TASK predicts that Al on Ga's site with added F near the interface of amorphous Al2O3 on amorphous InGaZnO4 (0.4 Å into the amorphous InGaZnO4 from interface 1) (remark: one site in one model; a metastable level in HSE06; includes a wider rearrangement of the stack; involves a charge at which the stack's own anions bond to each other; the same calculation in HSE06 missed its lab check) has an E(+2/+1) − EV, with EV of amorphous InGaZnO₄ of 1.07 eV.
hybrid DFT (HSE06) gives Zn on Si's site near the interface of amorphous SiO2 on amorphous InGaZnO4 (model 2) (1.6 Å into the amorphous SiO2 from interface 2, at a site bonded to 4 O) (remark: one site in one model; a metastable level; includes a wider rearrangement of the stack; involves a charge at which the stack's own anions bond to each other; not converged with the cell's size; this method missed its lab check) an E(+1/0) − EV, with EV of amorphous InGaZnO₄ of 1.44 eV, a separation between the amorphous InGaZnO₄ conduction-band edge and the +1/0 trap level, EC − Et of 1.19 eV, an E(+1/0) − EV, with EV of amorphous SiO₂ of 2.26 eV and a separation between the amorphous SiO₂ conduction-band edge and the +1/0 trap level, EC − Et of 5.22 eV.